DFT results

According to hybrid DFT (HSE06), hexagonal Zr2Nb in P6/mmm, hexagonal has a wavenumber of the lowest-lying optical phonon at the Brillouin zone centre (negative if imaginary) of 70.44 cm^-1.
According to Stillinger-Weber (force field), rhombohedral Zn3Cd4S5Te2 in R3m, rhombohedral has a wavenumber of the lowest-lying optical phonon at the Brillouin zone centre (negative if imaginary) of 29.73 cm^-1.
At the hybrid DFT (HSE06) level, orthorhombic Al2In2NSb3 in Amm2, orthorhombic shows a wavenumber of the lowest-lying optical phonon at the Brillouin zone centre (negative if imaginary) of -60.87 cm^-1.
At the hybrid DFT (HSE06) level, monoclinic Cd2MgSeSTe in Cm, monoclinic ((001) biaxial strain, ε_∥ = +3%, ε_⊥ = 0) shows a wavenumber of the lowest-lying optical phonon at the Brillouin zone centre (negative if imaginary) of 52.50 cm^-1.